Calculated properties

According to GGA-PBE, Ti2NbPt (Fm-3m, cubic) has an elastic stiffness c44 of 57.93 GPa, a ν_H of 0.329, a polycrystalline longitudinal sound velocity of 5.115 km/s, a v_t (polycrystal) of 2.582 km/s and a Debye temperature from elastic constants of 341.7 K. At the PET-OMat-S (machine-learned potential) level, Ca2MnCoO6 (P4/mmm, tetragonal) shows an elastic stiffness c44 of 78.45 GPa. When Bi (R-3m) is measured, the Poisson's ratio is 0.33 (isotropic). According to AM05, simple cubic bismuth (Pm-3m, cubic) has an elastic stiffness c44 of 4.60 GPa and a ν_H of 0.348. At the PET-OMat-S (machine-learned potential) level, TaWCN (P3m1, trigonal) shows an elastic stiffness c44 of 227.5 GPa, a ν_H of 0.255, a polycrystalline longitudinal sound velocity of 6.380 km/s, a v_t (polycrystal) of 3.657 km/s and a Debye temperature from elastic constants of 546.7 K. At the SevenNet-0 (machine-learned potential) level, Mn2PCl (R-3m, rhombohedral) (remark: not the ground state) shows an elastic stiffness c44 of 6.99 GPa, a ν_H of 0.409, a polycrystalline longitudinal sound velocity of 4.431 km/s, a v_t (polycrystal) of 1.739 km/s and a Debye temperature from elastic constants of 223.7 K. At the EAM (force field) level, Fe4CoPd5 (P4/mmm) shows an elastic stiffness c44 of 87.51 GPa, a ν_H of 0.356, a polycrystalline longitudinal sound velocity of 5.003 km/s, a v_t (polycrystal) of 2.366 km/s and a Debye temperature from elastic constants of 334.4 K. At the MACE-MPA-0 (machine-learned potential) level, ordered Zn0.5Hg0.5S0.75Se0.25 (R3m, rhombohedral) shows an elastic stiffness c44 of 17.22 GPa, a ν_H of 0.335, a polycrystalline longitudinal sound velocity of 3.672 km/s, a v_t (polycrystal) of 1.829 km/s and a Debye temperature from elastic constants of 210.6 K. At the PET-MAD-S 1.6 (machine-learned potential) level, InGaO3 (P63/mmc) shows an elastic stiffness c44 of 103.6 GPa, a ν_H of 0.306, a polycrystalline longitudinal sound velocity of 6.741 km/s, a v_t (polycrystal) of 3.564 km/s and a Debye temperature from elastic constants of 525.6 K. According to MACE-MPA-0 (machine-learned potential), Ca3Li3SbPAs (P-6) has an elastic stiffness c44 of 38.44 GPa. According to EAM (force field), NiCu4 (R-3m, rhombohedral) has an elastic stiffness c44 of 48.42 GPa, a ν_H of 0.314, a polycrystalline longitudinal sound velocity of 4.869 km/s, a v_t (polycrystal) of 2.538 km/s and a Debye temperature from elastic constants of 373.0 K. According to optB88-vdW, Al2NP (P3m1, trigonal) has an elastic stiffness c44 of 55.55 GPa, a ν_H of 0.257, a H_V (empirical estimate) of 9.646 GPa, a polycrystalline longitudinal sound velocity of 8.524 km/s, a v_t (polycrystal) of 4.872 km/s and a Debye temperature from elastic constants of 649.8 K. According to PET-OMat-S (machine-learned potential), Hf2NbCN2 (I4mm, tetragonal) has an elastic stiffness c44 of 118.9 GPa, a ν_H of 0.258, a polycrystalline longitudinal sound velocity of 6.275 km/s, a v_t (polycrystal) of 3.585 km/s and a Debye temperature from elastic constants of 521.9 K. According to PET-OMat-S (machine-learned potential), ReBC (P63mc) has an elastic stiffness c44 of 95.67 GPa, a ν_H of 0.291, a polycrystalline longitudinal sound velocity of 6.737 km/s, a v_t (polycrystal) of 3.655 km/s and a Debye temperature from elastic constants of 589.1 K. At the PET-OMAD-S+D3(BJ) (machine-learned potential) level, Al3PAsSb (P3m1) shows an elastic stiffness c44 of 29.48 GPa. In experiments on Ga0.5Al0.5Sb (alloy, F-43m), the Knoop hardness is 335 kgf/mm² (polycrystal). According to MACE-MPA-0 (machine-learned potential), ordered Ga0.5Al0.5Sb (P3m1, trigonal) has an elastic stiffness c44 of 22.83 GPa, a ν_H of 0.284, a H_V (empirical estimate) of 3.881 GPa, a polycrystalline longitudinal sound velocity of 4.246 km/s, a v_t (polycrystal) of 2.331 km/s and a Debye temperature from elastic constants of 249.4 K. According to MACE-MPA-0+D3(BJ) (machine-learned potential), ordered Hf0.5Zr0.5S1.5Se0.5 (P3m1, trigonal) has an elastic stiffness c44 of 7.97 GPa.